DFT-r2SCAN predicts that amorphous Co₇₀Fe₁₅Zr₁₅ alloy (at.%) (remark: a learned potential made the glass) has a density of 8.271 g/cm³, a mean coordination of 12.4, a mean bond length of 2.622 Å and a formation energy of -0.0171 eV/atom. r2SCAN+rVV10 gives a-Te₅₀Se₄₀As₁₀ (remark: a learned potential made the glass) a density of 5.173 g/cm³, a Young's modulus of 16.7 GPa, a mean coordination of 2.24, a mean bond length of 2.620 Å and a formation energy of 0.0793 eV/atom.